DFT results

1. 4H-SiC, Sr_Si, polytype 4H, cubic (k) Si site, charge state -2, N_def = 1E20 cm^-3, carrier scattering of phonons omitted: PBEsol (partly with r²SCAN force constants) + T-matrix and Boltzmann transport (remark: the same calculation in r2SCAN missed its lab check on dopants that give free carriers; the defect's scattering is probably a little low; from a small supercell, whose images affect the defect strongly) mean phonon-defect scattering rate at 2 THz (force-constant perturbation only) 1.1 ns⁻¹, mean phonon-defect scattering rate at 3 THz (force-constant perturbation only) 10 ns⁻¹, mean phonon-defect scattering rate at 4 THz (force-constant perturbation only) 240 ns⁻¹, mean phonon-defect scattering rate at 6 THz (force-constant perturbation only) 110 ns⁻¹, mean phonon-defect scattering rate at 8 THz (force-constant perturbation only) 130 ns⁻¹, mean phonon-defect scattering rate at 12 THz (force-constant perturbation only) 79 ns⁻¹
2. diamond (C), Te_C, q = -1, spin 1/2, with off-center relaxation of Te, defects at 1×10²⁶ m⁻³, phonon-electron scattering omitted: PBEsol (partly with r²SCAN force constants) + T-matrix and Boltzmann transport (remark: the same calculation in r2SCAN missed its lab check on dopants that give free carriers; leaves out scattering by the defect's spin or reorientation; from a small supercell, whose images affect the defect strongly) mean phonon-defect scattering rate at 4 THz (force-constant perturbation only) 0.66 ns⁻¹, mean phonon-defect scattering rate at 6 THz (force-constant perturbation only) 4.3 ns⁻¹, mean phonon-defect scattering rate at 8 THz (force-constant perturbation only) 26 ns⁻¹, mean phonon-defect scattering rate at 12 THz (force-constant perturbation only) 120 ns⁻¹, mean phonon-defect scattering rate at 16 THz (force-constant perturbation only) 180 ns⁻¹, mean phonon-defect scattering rate at 24 THz (force-constant perturbation only) 170 ns⁻¹
3. alpha-Al2O3 (R-3c), Pt_Al, N_defect = 1e20 cm^-3, charge state +1, free-carrier scattering omitted: r²SCAN + T-matrix and Boltzmann transport (remark: this method missed its lab check on dopants that give free carriers; the defect's scattering is probably a little low) mean phonon-defect scattering rate at 2 THz (force-constant perturbation only) 0.29 ns⁻¹, mean phonon-defect scattering rate at 3 THz (force-constant perturbation only) 1.6 ns⁻¹, mean phonon-defect scattering rate at 4 THz (force-constant perturbation only) 5.0 ns⁻¹, mean phonon-defect scattering rate at 6 THz (force-constant perturbation only) 23 ns⁻¹, mean phonon-defect scattering rate at 8 THz (force-constant perturbation only) 41 ns⁻¹, mean phonon-defect scattering rate at 12 THz (force-constant perturbation only) 100 ns⁻¹
4. β-Ga2O3 (C2/m), W on Ga's site, octahedral Ga site, charge +3, no free-carrier scattering, 1e20 defects/cm³: r²SCAN + T-matrix and Boltzmann transport (remark: this method missed its lab check on dopants that give free carriers; the defect's scattering is probably a little low; the change in the bonds probably reaches beyond the atoms calculated) mean phonon-defect scattering rate at 1.5 THz (force-constant perturbation only) 150 ns⁻¹, mean phonon-defect scattering rate at 2 THz (force-constant perturbation only) 260 ns⁻¹, mean phonon-defect scattering rate at 3 THz (force-constant perturbation only) 180 ns⁻¹, mean phonon-defect scattering rate at 4 THz (force-constant perturbation only) 130 ns⁻¹, mean phonon-defect scattering rate at 6 THz (force-constant perturbation only) 120 ns⁻¹
5. wurtzite AlN, Se_N, N_defect = 1e20 cm^-3, charge state -1, free-carrier scattering omitted: PBEsol (partly with r²SCAN force constants) + T-matrix and Boltzmann transport (remark: the same calculation in r2SCAN missed its lab check on dopants that give free carriers; the defect's scattering is probably a little low) mean phonon-defect scattering rate at 2 THz (force-constant perturbation only) 0.70 ns⁻¹, mean phonon-defect scattering rate at 3 THz (force-constant perturbation only) 3.9 ns⁻¹, mean phonon-defect scattering rate at 4 THz (force-constant perturbation only) 15 ns⁻¹, mean phonon-defect scattering rate at 6 THz (force-constant perturbation only) 160 ns⁻¹, mean phonon-defect scattering rate at 8 THz (force-constant perturbation only) 180 ns⁻¹, mean phonon-defect scattering rate at 12 THz (force-constant perturbation only) 120 ns⁻¹
6. wurtzite ZnO (P63mc), Ni on Zn's site, charge +1, 3 unpaired electrons, no free-carrier scattering, 1e20 defects/cm³: PBEsol (partly with r²SCAN force constants) + T-matrix and Boltzmann transport (remark: the same calculation in r2SCAN missed its lab check on dopants that give free carriers; the defect's scattering is probably a little low; leaves out scattering by the defect's spin or reorientation) mean phonon-defect scattering rate at 1.5 THz (force-constant perturbation only) 0.31 ns⁻¹, mean phonon-defect scattering rate at 2 THz (force-constant perturbation only) 0.98 ns⁻¹, mean phonon-defect scattering rate at 3 THz (force-constant perturbation only) 11 ns⁻¹, mean phonon-defect scattering rate at 4 THz (force-constant perturbation only) 13 ns⁻¹
7. zinc blende BP, Ni_i, defect conc. 1E20/cm³, charge 0: r²SCAN + T-matrix and Boltzmann transport (remark: this method missed its lab check) mean phonon-defect scattering rate at 1.5 THz (force-constant perturbation only) 0.12 ns⁻¹, mean phonon-defect scattering rate at 2 THz (force-constant perturbation only) 0.40 ns⁻¹, mean phonon-defect scattering rate at 3 THz (force-constant perturbation only) 2.5 ns⁻¹, mean phonon-defect scattering rate at 4 THz (force-constant perturbation only) 11 ns⁻¹, mean phonon-defect scattering rate at 6 THz (force-constant perturbation only) 110 ns⁻¹, mean phonon-defect scattering rate at 8 THz (force-constant perturbation only) 70 ns⁻¹
8. diamond cubic Si (Fd-3m), In on Si's site, charge -1, no free-carrier scattering, 1e20 defects/cm³: PBEsol (partly with r²SCAN force constants) + T-matrix and Boltzmann transport (remark: the same calculation in r2SCAN missed its lab check on dopants that give free carriers) mean phonon-defect scattering rate at 1 THz (force-constant perturbation only) 0.039 ns⁻¹, mean phonon-defect scattering rate at 1.5 THz (force-constant perturbation only) 0.21 ns⁻¹, mean phonon-defect scattering rate at 2 THz (force-constant perturbation only) 0.82 ns⁻¹, mean phonon-defect scattering rate at 3 THz (force-constant perturbation only) 55 ns⁻¹, mean phonon-defect scattering rate at 4 THz (force-constant perturbation only) 95 ns⁻¹, mean phonon-defect scattering rate at 6 THz (force-constant perturbation only) 56 ns⁻¹
9. ZnInGaO4 (R3m), Be_In, ordered structure, charge state -1, off-center Be, free-carrier scattering neglected, defect concentration 1 × 10²⁰ cm⁻³: HSE06 (partly with r²SCAN force constants) + T-matrix and Boltzmann transport (remark: the same calculation in r2SCAN missed its lab check on dopants that give free carriers; the defect's scattering is probably a little low; the real, disordered material conducts heat much less well) mean phonon-defect scattering rate at 0.5 THz (force-constant perturbation only) 0.017 ns⁻¹, mean phonon-defect scattering rate at 1 THz (force-constant perturbation only) 0.29 ns⁻¹, mean phonon-defect scattering rate at 1.5 THz (force-constant perturbation only) 1.5 ns⁻¹, mean phonon-defect scattering rate at 2 THz (force-constant perturbation only) 6.3 ns⁻¹, mean phonon-defect scattering rate at 3 THz (force-constant perturbation only) 64 ns⁻¹, mean phonon-defect scattering rate at 4 THz (force-constant perturbation only) 96 ns⁻¹